Formula & Space group & System & Method & Average volume per atom [Å³/atom] \\
\hline
ordered ZrTa$_{1.5}$Nb$_{0.5}$N & P4mm & -0.8% equibiaxial strain in (001) & r²SCAN+SOC & 15.2 \\